First-principles data

DFT-HSE06 gives Ba₃Bi₂Cl₃SbSr₃ (space group Cm) a hole mass (harmonic mean over directions) of 0.549 m_e, a shear modulus (Hill average) of 6.65 GPa, a Young's modulus (Hill average) of 17.53 GPa, an energy of mixing from BaSrSbCl and BaSrBiCl in the R3m structure of -0.877 meV/atom, a Poisson's ratio (Hill average) of 0.319 and a longitudinal speed of sound in a polycrystal of 2.305 km/s.
rVV10 predicts that a two-dimensional crystal of Ga₅InS₄Se₂ (space group Cm) (1-layer-thick film) (remark: doubtful) has a hole mass (harmonic mean over directions) of 2.580 m_e.
DFT (LDA) gives Li2TeF6 (space group P312) a hole mass (harmonic mean over directions) of 1.836 m_e.
r²SCAN+rVV10 predicts that Lu₂MgO₆Ti (space group P2₁/c) has a hole mass (harmonic mean over directions) of 1.353 m_e.